Ce(HO2)(O2)(H2O)5⁺ (aq), roughly capped square antiprismatic, singlet, ligand bound by 3 O and 1 OH, protonated at coordinated O; ligand, in any protonation state: peroxide by B3LYP-D4/C-PCM with no outer waters → shortest bond length from Ce to the ligand's O 2.167 Å, longest bond length from Ce to the ligand's O 2.257 Å, bond length from Ce to the ligand's OH 2.549 Å, shortest bond length from Ce to water 2.544 Å, longest bond length from Ce to water 2.581 Å